Calculations on interstitial Pd in InAl7N8 in Cm (an ordered alloy) with DD-RSH-CAM yield a Pd–N nearest-neighbour bond length for charge +4 of 2.08 Å, a Pd–N nearest-neighbour bond length for charge +3 of 2.05 Å, a Pd–N nearest-neighbour bond length for charge +2 of 2.12 Å, a Pd–N nearest-neighbour bond length for charge +1 of 2.01 Å and a Pd–N nearest-neighbour bond length for charge 0 of 2.01 Å.